Crystal; System; Functional; Remark; Energy relative to its polar form at -2 V/nm [meV per 10-atom cell]; Energy relative to its polar form at -1 V/nm [meV per 10-atom cell]; Energy relative to its polar form at -0.4 V/nm [meV per 10-atom cell]; Energy relative to its polar form at 0 V/nm [meV per 10-atom cell]; Energy relative to its polar form at 0.4 V/nm [meV per 10-atom cell]; Energy relative to its polar form at 1 V/nm [meV per 10-atom cell]
CuInP2S6-type monolayer of CuGaP2Se6 at the transition state of uniform reversal with its dipole opposite to the polar form's; dipole pointing up, out-of-plane field D/ε0, positive pointing up, clamped ions; r²SCAN+rVV10; not checked against measurements; 75.98; 82.67; 86.75; 89.49; 92.26; 96.46